Computed values

* cubic CeMnCo4 in F-43m, cubic: r2SCAN net moment 1.5 μB/atom
* Cs4Li2Cu5GaF24 in P2/m: r2SCAN+U shear modulus 29 GPa, Young's modulus 74 GPa
* rhombohedral Nb2FeC in R-3m, rhombohedral: r2SCAN volume 14 Å³/atom
* monoclinic VSCl in P21/m, monoclinic: HSE06 calculated band gap 1.5 eV
* triclinic Sr3YFeN4 in P-1, triclinic: r2SCAN largest atomic moment 1.82 μB, magnetisation 0.15 T, size of the spin polarisation at Fermi level 44 %, lead of parallel spins over the best other order 6 meV per magnetic atom
* NiSO3·5H2O in P1: r2SCAN+rVV10 energy of formation -1.1 eV/atom
* monoclinic WRuIr2Pt in P21/m, monoclinic: r2SCAN density 19.84 g/cm³, energy above competing phases 107 meV/atom, cohesive energy 7.04 eV/atom, states at Fermi level 0.82 per eV per atom
* orthorhombic TaNb3Be4B4 in Pmm2, orthorhombic: r2SCAN bulk modulus 241 GPa
* Hf2ZrO6 in P42/mnm: HSE06 calculated band gap 5.5 eV
* orthorhombic LiVSiO4 in Cmcm, orthorhombic: derived from the RPA on formation and cohesion (on r2SCAN's orbitals) formation energy per O atom by the RPA -4.77 eV
* c-Zr3N4 in I-43d: AFQMC on cohesion (against r2SCAN) correction by AFQMC to the cohesive energy 0.24 eV per atom
* titanium silicon carbide MAX phase, (10-12) surface plane: r2SCAN work function 3.5 eV; vs observed: Ti3SiC2 (P63/mmc): work function 5.07 eV
* hexagonal Zr5Sb4 in P63/mcm, hexagonal: PBEsol bulk modulus 119 GPa
* tetragonal Li2NiB2 in P4/mbm, tetragonal: PBEsol density 3.29 g/cm³, energy above competing phases 428 meV/atom, states at Fermi level 0.38 per eV per atom
* triclinic Fe2O(SO4)2·8H2O in P-1, triclinic: r2SCAN+U+rVV10 volume 10 Å³/atom
* La2FeTe4 in P21: r2SCAN+rVV10 calculated band gap 0.7 eV